Simulation summary

1. amorphous HfO2 with 6.7 OH per nm², reaction O-[C4H12NSi]* + Hf(MeCp)2Me(OMe) → O-Hf(MeCp)2(OMe)* + [C4H12NSi]Me (Hf(MeCp)2Me(OMe) = methoxo(methyl)bis(methylcyclopentadienyl)hafnium) at a full inhibitor layer of bis(dimethylamino)dimethylsilane (bound by SiMe2(NMe2)2 + H* → SiC4H12N* + C2H7N; 1.7 per nm²), less one molecule per cell,, 1.19 nm² cell: ωB97M-V//r2SCAN+rVV10 (remark: not checked against measurements; one patch of a glass that a learned potential made; other bonds change too) energy change of reaction from isolated reactants to adsorbed products -1.48 eV, ΔEr for non-interacting reactants going to non-interacting products -0.28 eV
2. reaction CCHCH2O* + O* → CCHCHO* + OH* on the Co(0001) surface: r2SCAN+rVV10//rev-vdW-DF2 (remark: not checked against measurements) reaction energy with each species adsorbed separately 0.15 eV
3. TiN(111) + 1 ML O (next-layer N sites) + 1/3 ML H (on O), reaction O-H* + Mo(NMe2)4 → O-Mo(NMe2)3* + HNMe2 (Mo(NMe2)4 = tetrakis(dimethylamido)molybdenum), 0.93 nm² cell: optB88-vdW//r2SCAN+rVV10 (remark: not checked against measurements) ΔEr for non-interacting reactants going to non-interacting products -1.86 eV
4. reaction CH3CHCHC(a) → CH2CHCHC(a) + H(a) on Al-terminated γ-TiAl(110): rev-vdW-DF2 (remark: not checked against measurements) reaction energy with each species adsorbed separately -0.17 eV
5. surface step Al(CH3)2Cl* + RuCl2(CO)3* → Al(CH3)2Cl2* + RuCl(CO)3* on the aluminum-terminated (100) face of RuAl: optB88-vdW//rev-vdW-DF2 (remark: this method puts whole depositions too far uphill) reaction energy with each species adsorbed separately -0.48 eV
6. reaction CH3C(C)C(CH3)CO* + O* → CH2C(C)C(CH3)CO* + OH* on the Ru(10-15) surface: rev-vdW-DF2 (remark: not checked against measurements) reaction energy with each species adsorbed separately -0.17 eV
7. otherwise H-passivated Si(110) surface, reaction I* + H* → HI(g) (recombinative desorption) at two bonded surface atoms (Ge-I and Ge-H), 1.25 nm² cell: r2SCAN+rVV10 (remark: not checked against measurements) ΔE_rxn (separated products) 2.45 eV, pre-desorption reaction energy (to adsorbed products) 2.02 eV, energy cost of desorbing the gaseous product from the surface 0.43 eV
8. PF3* -> PF2* + F* on RhSi(011) with the MnP structure, Si-terminated, in the b < a < c setting: RPBE//rev-vdW-DF2 (remark: not checked against measurements) reaction energy with each species adsorbed separately -0.83 eV
9. CH2NH2(ads) → CHNH2(ads) + H(ads) on the W(110) surface: rev-vdW-DF2 (remark: not checked against measurements) reaction energy with each species adsorbed separately -0.42 eV
10. the reaction SiF4* → SiF3* + F* on Si-terminated IrSi(011) (axes b < a < c): RPBE//rev-vdW-DF2 (remark: not checked against measurements) reaction energy with each species adsorbed separately -0.99 eV
11. non-crystalline RuO2 skin on Ru(0001) carrying 3.8 OH groups per nm² (native oxide of ruthenium, modelled), reaction O-H* + HfCl4 → O-HfCl3* + HCl at a full inhibitor layer of acetylacetone (enol) (bound by Hacac + OH* → C5H7O2* + H2O; 2.5 per nm²), 1.57 nm² cell: rev-vdW-DF2//r2SCAN+rVV10 (remark: not checked against measurements; its electronic state is in doubt; one patch of a glass that a learned potential made) ΔEr for non-interacting reactants going to non-interacting products -1.16 eV
12. dissociation step H2(a) → 2 H(a) over Rh(111) with an acac surface density of 1.3 nm⁻², 1.57 nm² cell, acac: acetylacetonate: r2SCAN+rVV10//rev-vdW-DF2 (remark: not checked against measurements; it may split as it lands; the slab's lower magnetic state isn't used) reaction energy with each species adsorbed separately -0.61 eV
13. amorphous SiO2 with 4.1 OH per nm², reaction [C2H2N3]* + Ru(EtCp)2 → EtCp* + [C2H2N3]Ru(EtCp) (Ru(EtCp)2 = bis(ethylcyclopentadienyl)ruthenium) at a full inhibitor layer of 1,2,4-triazole (bound by triazole + OH* → C2H2N3* + H2O; 3.4 per nm²), 1.45 nm² cell: optB88-vdW//r2SCAN+rVV10 (remark: not checked against measurements; one patch of a glass that a learned potential made; the by-product is still bonded; the slab has a lower form) reaction energy from separated reactants to an intermediate with the byproduct still bound 0.78 eV
14. clean molybdenum (110) surface, reaction [C5H13O2Si]* + Mo(CO)6 → [C5H13O2Si]Mo(CO)5* + CO at a full inhibitor layer of trimethoxy(propyl)silane (bound by Si(nPr)(OMe)3 → SiC5H13O2* + CH2O* + ½ H2; 2.0 per nm²), 1.54 nm² cell: r2SCAN+rVV10 (remark: not checked against measurements) energy change of reaction from isolated reactants to adsorbed products -1.13 eV, ΔEr for non-interacting reactants going to non-interacting products 0.91 eV
15. SiH* dissociation to H* and Si* on the Si-terminated (112) surface of tetragonal MoSi2: RPBE//rev-vdW-DF2 (remark: not checked against measurements; the surface itself rearranges) reaction energy with each species adsorbed separately -0.44 eV
16. the reaction SiHF2* → SiF2* + H* on Si-terminated NiSi2(111): RPBE//rev-vdW-DF2 (remark: not checked against measurements) reaction energy with each species adsorbed separately 0.23 eV
17. TiI4(a) → TiI3(a) + I(a) on the Si-terminated (111) face of TiSi2, Strukturbericht C54: rev-vdW-DF2 (remark: this method puts whole depositions too far uphill) reaction energy with each species adsorbed separately -0.67 eV
18. reaction CH3CHCH2(a) → CH3CHCH(a) + H(a) on PtSi(011), Si termination, b < a < c axis convention: r2SCAN+rVV10//rev-vdW-DF2 (remark: not checked against measurements) reaction energy with each species adsorbed separately 0.22 eV
19. the reaction HCHO* → HCO* + H* on Hf/N-terminated HfN(100): rev-vdW-DF2 (remark: not checked against measurements; the program warned about an electronic state) reaction energy with each species adsorbed separately 0.58 eV
20. Si52N56H16 supercell representing Si-rich amorphous SiN:H with 13 at% H, reaction Si-H + H2O → Si-OH + H2 of one molecule with one Si-H bond, mean over 3 typical bonds: PBE0-D3(BJ) on r2SCAN+rVV10 geometries (remark: the same calculation in r2SCAN+rVV10 missed its lab check on reaction energies; the glass is a bond-switching model) ΔEr (free gas + empty glass → reacted glass + free gaseous byproduct, < 0 if favorable) -0.96 eV
21. otherwise H-covered Si(001)-2×1, reaction AsH2* + H* → AsH* + H2(g) (elimination from an adsorbed fragment; the group's H leaves with the other site's H) at neighbouring atoms of two dimers in one row (Si-AsH2 and Si-H), 2.36 nm² cell: r2SCAN+rVV10 (remark: not checked against measurements; the path's product lies well above the lowest) pre-desorption reaction energy (to adsorbed products) 2.02 eV
22. β-Si3N4(0001) slab carrying 6.0 OH and 6.0 NH surface groups per nm², reaction O-[C4H12NSi]* + MoO2Cl2 → O-MoOCl2(O[C4H12NSi])* at a full inhibitor layer of bis(dimethylamino)dimethylsilane (bound by SiMe2(NMe2)2 + H* → SiC4H12N* + C2H7N; 2.0 per nm²), 1.50 nm² cell: optB88-vdW//r2SCAN+rVV10 (remark: not checked against measurements; the slab has a lower form) energy change of reaction from isolated reactants to adsorbed products -0.54 eV
23. surface decomposition of TaH(CH3)3Cl* to Ta(CH3)3Cl* + H* on the Al termination of Al3Ta(110): r2SCAN+rVV10//rev-vdW-DF2 (remark: this method puts whole depositions too far uphill) reaction energy with each species adsorbed separately 0.25 eV
24. clean copper (111) surface, reaction Ti(NMe2)4 → Ti(NMe2)3* + NMe2* (Ti(NMe2)4 = tetrakis(dimethylamido)titanium), 0.88 nm² cell: optB88-vdW//r2SCAN+rVV10 (remark: not checked against measurements) reaction energy to the adsorbed products relative to the separated reactants (annealed surface) -1.04 eV
25. Re(0001) whose terrace holds 1.0 O atoms per nm², etch step *ReO2 + *O → ReO3(g) (the Re is an adatom, and takes O from the terrace), 1.05 nm² cell: RPBE//r2SCAN+rVV10 (remark: not checked against measurements) energy change of the surface reaction up to the adsorbed products, without desorption 0.50 eV, ΔEr to the lowest-energy adsorbed product found 0.66 eV
26. reaction Ti(N(CH3)2)2Cl2* + Al(N(CH3)2)2* → Al(N(CH3)2)2Cl* + Ti(N(CH3)2)2Cl* on Al-terminated Al3Ti(110): rev-vdW-DF2 (remark: this method puts whole depositions too far uphill) reaction energy with each species adsorbed separately -0.17 eV
27. the reaction Al(acac)I* → Al(acac)* + I* on Al/Sc-terminated Al3Sc(111), acac: acetylacetonate: optB88-vdW//rev-vdW-DF2 (remark: this method puts whole depositions too far uphill) reaction energy with each species adsorbed separately 0.25 eV
28. surface decomposition of CH2CHCHC* to CHCHCHC* + H* on the Al termination of θ-CuAl2(001): optB88-vdW//rev-vdW-DF2 (remark: not checked against measurements) reaction energy with each species adsorbed separately 0.68 eV
29. a-Al2O3 with a surface OH coverage of 7.2 per nm², reaction [C2H5O]* + Mo(NtBu)2(NMe2)2 → NMe2* + [C2H5O]Mo(NtBu)2(NMe2) (Mo(NtBu)2(NMe2)2 = bis(tert-butylimido)bis(dimethylamido)molybdenum) at a full inhibitor layer of ethanol (bound by EtOH + OH* → C2H5O* + H2O; 5.4 per nm²), 1.11 nm² cell: r2SCAN+rVV10 (remark: not checked against measurements; one patch of a glass that a learned potential made; the slab has a lower form) ΔEr for non-interacting reactants going to non-interacting products 1.37 eV
30. reaction cyclo[C(CH3)N(CH3)SiN(CH3)]* → SiN(C(CH3)(NCH3))(CH3)* on Ir(111): RPBE//rev-vdW-DF2 (remark: not checked against measurements) reaction energy with each species adsorbed separately -0.70 eV
31. SiHCH3(ads) → CH3(ads) + SiH(ads) on TiSi(210) (Si termination, cell axes b < c < a): RPBE//rev-vdW-DF2 (remark: not checked against measurements) reaction energy with each species adsorbed separately 1.03 eV
32. amorphous WO3 with an OH density of 4.1 nm⁻², as a model of native W oxide, reaction pyridine → C5H4N* + H* (by C-H scission), 1.46 nm² cell: optB88-vdW//r2SCAN+rVV10 (remark: not checked against measurements; one patch of a glass that a learned potential made) energy change of reaction from isolated reactants to adsorbed products 0.35 eV